{"compound": "lone nickel atom on a free-standing one-layer 1H-MoS₂ membrane with a small pore of two neighbouring missing S columns", "method": "r2SCAN+rVV10", "remark": "this method missed its lab check", "E_sheet + E_free atom − E_sheet+atom at the most stable site [eV]": 4.12, "ETS − E_free atom for penetration through the sheet [eV]": -2.67, "energy of the Ni atom at its global minimum site, bulk Ni as reference [eV]": 0.72, "saddle-point energy for Ni permeation through the sheet, relative to bulk Ni [eV]": 2.18, "energy relative to an adatom on the pristine sheet at its deepest site [eV]": -0.85, "transition-state energy for passing through the sheet, relative to an adatom on the pristine sheet [eV]": 0.61}
{"compound": "4H-SiC", "space_group": "P6₃mc, #186", "system": "B(C)-F(C) associate, 4H polytype, charge +2, Cs symmetry, local vibrational mode: the 2nd highest of 2, in a phonon gap", "method": "r²SCAN", "mode KE fraction on one Si (1.84 Å from defect B)": 0.02, "polar angle θ of the displacement relative to c (defect B) [deg]": 61}
{"compound": "the gas-phase reaction C2H2 → CHC + H", "method": "CCSD(T)//PBE0-D3(BJ)", "enthalpy of reaction at 298 K [kJ mol⁻¹]": 555.3}
{"compound": "H-elimination step cyclo[C(CHC)CHCHCHCHCH]* → cyclo[C(CHC)CHCCHCHCH]* + H* on an Ru(101̄1) slab", "method": "RPBE//rev-vdW-DF2", "intrinsic activation energy of the surface step, from the adsorbed reactant [eV]": 1.01}